First-principles data

Compound & Symmetry & Method & Result \\
\hline
Ag$_{2}$CuSb & P4/mmm, No. 123 & DFT (r2SCAN) & ε$_{2}$^inter(3 eV) 13; ε$_{2}$^inter(5 eV) 5.5 \\
Y$_{5}$Pd$_{2}$Pt & I4/mcm, No. 140 & DFT (r2SCAN) & DOS(E$_{F}$) (with SOC) 0.96 per eV per atom \\
K$_{2}$EuBr$_{4}$ & Pbam, No. 55 & r2SCAN+rVV10 & splitting between the top valence band and the next same-spin band 0.00 eV \\
C$_{15}$H$_{12}$BF$_{4}$N$_{3}$O & P$\bar{1}$, No. 2 & r2SCAN+rVV10 & volume 9.1 Å³/atom \\